First-principles data

## amorphous Al2O3 on amorphous InGaZnO4, O atom (bonded to 1 W at 1.82 Å, 1 Ga at 1.94 Å and 1 In at 2.40 Å; bonded to the added W; 2.5 Å into the amorphous InGaZnO4 from the interface) at W on Ga's site with added F (charge +2; at the interface) in a stack
r2SCAN ΔSCF on HSE06 geometries results
remark: atoms' shifts narrowly missed their lab check; one small model of the interface; includes a wider rearrangement of the stack; atoms move off their sites
core-level O 1s binding-energy shift (relative to the mean line inside the amorphous InGaZnO4 without the defect): 1.86 eV